Mn2Cd2SeTe3 [P3m1] was studied in DFT-LDA, where its net magnetic moment μ equals 1.25 μ_B/atom.
Within DFT-LDA, PuRu [Pm-3m] (+1.6% uniaxial strain along [110]) (remark: doubtful) is found to have a net magnetic moment μ of 2.12 μ_B/atom.
Within r²SCAN, C15 Co2Y (+1.6% isotropic strain within the (111) plane) is found to have a net magnetic moment μ of 0.67 μ_B/atom. In experiments on unstrained Co2Y (amorphous), the saturation moment per atom is 1.07 μB (per Co atom, extrapolated to 0 K).
Within GGA-PBEsol, Mn2Ge [P63/mmc] (+1.5% isotropic strain within the (0001) plane) is found to have a net magnetic moment μ of 1.42 μ_B/atom.
TlNiF3 [Pm-3m] (on the lattice of TlPdF3) was studied in sX-LDA, where its net magnetic moment μ equals 0.40 μ_B/atom. In experiments on unstrained TlNiF3 (6H, P63/mmc), the saturation moment per atom is 0.084 μB (77 K).
Ni7Pd3 [C2/m] was studied in HSE03, where its net magnetic moment μ equals 0.71 μ_B/atom.
Within GGA-PBEsol, Mn3FeAl4 [P4/mmm] (-1.5% uniaxial strain along [001]) is found to have a net magnetic moment μ of 0.76 μ_B/atom.
Within r²SCAN, Pt5CrP [P4/mmm] (↑↑↓) is found to have a net magnetic moment μ of 0.16 μ_B/atom.
Within AM05, Sn2Co4Mo3 [P-3m1] (+3.38% shear, axes [1-100] and [0001]) is found to have a net magnetic moment μ of 0.63 μ_B/atom.
Ir3Fe [Pm-3m] (ε_[001] = -1.6%, uniaxial) was studied in PBEsol+SOC, where its net magnetic moment μ equals 0.00 μ_B/atom.
Within SCAN+rVV10, ReRbF6 [Fm-3m] is found to have a net magnetic moment μ of 0.25 μ_B/atom.
Within GGA-PBEsol, MnCa3N3 [Cmcm] (remark: not the ground state) is found to have a net magnetic moment μ of 0.28 μ_B/atom.
Co2Fe3Pd2 [Imm2] was studied in r²SCAN (remark: doubtful: it relaxed to a cell whose proportions differ from the given one's by over 8%), where its net magnetic moment μ equals 1.93 μ_B/atom.
Fe2Tl2As [Fmm2] was studied in GGA-PBE, where its net magnetic moment μ equals 0.00 μ_B/atom.
Ti4CoAu [P4/mmm] was studied in OFR2, where its net magnetic moment μ equals 0.08 μ_B/atom.
Within GGA-PBEsol, VPSe [Immm] (+1.5% biaxial strain in the (001) plane) is found to have a net magnetic moment μ of 0.11 μ_B/atom.
Within PBEsol+U, ZnMnIn2F6 [Fm-3m] (ε_[110] = -1%, uniaxial) is found to have a net magnetic moment μ of 0.50 μ_B/atom.
Within HSE, MnMgSe2 [P4/mmm] (pressurized to 2.5 GPa) (remark: not the ground state) is found to have a net magnetic moment μ of 1.25 μ_B/atom.
Ni5PtFeMn [Amm2] (same cell size and shape as MnFeCoNi5) was studied in DFT-LDA, where its net magnetic moment μ equals 1.13 μ_B/atom.
Within SCAN+rVV10, Fe3As2O8 [P-1] is found to have a net magnetic moment μ of 0.92 μ_B/atom.
Within WC, MnB4 [Immm] (spins parallel) is found to have a net magnetic moment μ of 0.11 μ_B/atom.
Within rSCAN, cesium hexafluoromanganate(IV) [P-3m1] is found to have a net magnetic moment μ of 0.33 μ_B/atom.
RuMn3Ti4 [Pmmm] (-0.8% isotropic strain within the (001) plane) was studied in GGA-PBEsol, where its net magnetic moment μ equals 0.20 μ_B/atom.
Within SOGGA, In5FeY3 [P-62m] (remark: not the ground state) is found to have a net magnetic moment μ of 0.17 μ_B/atom.
Within r²SCAN, Au3Pd4Cr [I4/mmm] (AFM, alternating (110) planes) is found to have a net magnetic moment μ of 0.00 μ_B/atom.
Within HSE, RuCaSrBaO6 [F-43m] (remark: not the ground state) is found to have a net magnetic moment μ of 0.20 μ_B/atom.
PdPtFe4 [F-43m] (AFM ↑↑↓↓) was studied in r²SCAN, where its net magnetic moment μ equals 0.00 μ_B/atom.
Within DFT-LDA, Co3Fe [Pm-3m] is found to have a net magnetic moment μ of 1.72 μ_B/atom.
Fe5BGe2 [I4/mcm] (+2% isotropic strain within the (100) plane) was studied in r²SCAN, where its net magnetic moment μ equals 1.43 μ_B/atom.
Within optB88-vdW, Fe5ZrTa4 [P4/mmm] (pressurized to 6 GPa) is found to have a net magnetic moment μ of 0.36 μ_B/atom.
Within optB86b-vdW, NiIrFeV [Pmmm] ((001)-plane biaxial strain: +1%, cell clamped out of plane) (remark: doubtful) is found to have a net magnetic moment μ of 0.40 μ_B/atom.
Within GGA-PBEsol, NiCoAu5Fe3 [Pm] is found to have a net magnetic moment μ of 1.11 μ_B/atom.